| crystal | theory | remark | transition level ε(+/0) measured down from the CBM [eV] | transition level ε(0/-) measured down from the CBM [eV] |
|---|---|---|---|---|
| B-site antimony with a neighboring hydrogen adatom in a substrate-free single layer of h-BN | dielectric-dependent range-separated hybrid r²SCAN | the conduction band edge is a weakly bound state; such values missed their lab check | 4.96 | 1.99 |